Simulation summary

r2SCAN run on HfNb2Al4 (I4/mmm) finished: formation energy per atom = -0.4 eV per atom
r2SCAN+rVV10 run on C18H10Br2N2O4 (P21/c) finished: formation energy per atom = -0.1 eV per atom
r2SCAN run on WPt9Cu2 (P4/mmm) finished: formation energy per atom = -0.2 eV per atom
r2SCAN run on YCo3Ge2 (P6/mmm) finished: formation energy per atom = -0.3 eV per atom
r2SCAN+U run on CsNa2Fe3(P2O7)2Cl (C2/c) finished: formation energy per atom = -2.3 eV per atom
r2SCAN+U+rVV10 run on Tl2VBr5 (Cmcm) finished: formation energy per atom = -1.0 eV per atom
r2SCAN run on HfFe6Si6 (P6/mmm) finished: formation energy per atom = -0.4 eV per atom
r2SCAN run on ScZr2Fe3 (P4/mmm) finished: formation energy per atom = 0.0 eV per atom
r2SCAN run on PdAg7 (Fm-3m) finished: formation energy per atom = 0.0 eV per atom
r2SCAN run on LaScIr2Ga2 (P-3m1) finished: formation energy per atom = -0.9 eV per atom
r2SCAN+U run on AgCu3F9 (P21) finished: formation energy per atom = -1.6 eV per atom
r2SCAN run on La2Rh4CuGa3 (P-4m2) finished: formation energy per atom = -0.8 eV per atom
r2SCAN run on Mg4Ag15Sn (P4/mmm) finished: formation energy per atom = -0.1 eV per atom
r2SCAN run on ScTa2Ru3 (P4/mmm) finished: formation energy per atom = -0.6 eV per atom
r2SCAN run on La5CoAg (C2/c) finished: formation energy per atom = 0.0 eV per atom
r2SCAN+rVV10 run on C11H8O3 (C2/c) finished: formation energy per atom = -0.1 eV per atom
r2SCAN run on Sr2ZnIn7 (P-4m2) finished: formation energy per atom = -0.4 eV per atom
r2SCAN+U run on MnNbVO6 (P21/m) finished: formation energy per atom = -2.6 eV per atom
r2SCAN run on Sc4C2PH (Cmcm) finished: formation energy per atom = -1.0 eV per atom
r2SCAN run on D023-VAl3 (I4/mmm) finished: formation energy per atom = -0.3 eV per atom [experiment: VAl3 (ξ, I4/mmm): formation enthalpy = -110 kJ/mol]
r2SCAN run on Ce8MnS17 (C2/m) finished: formation energy per atom = -2.0 eV per atom
r2SCAN run on La6AuZn (I4/mmm) finished: formation energy per atom = -0.3 eV per atom
r2SCAN+rVV10 run on C13H20ClN3O2 (P-1) finished: formation energy per atom = -0.3 eV per atom
r2SCAN+rVV10 run on Ba4Sb2SiSe11 (Cmc21) finished: formation energy per atom = -1.3 eV per atom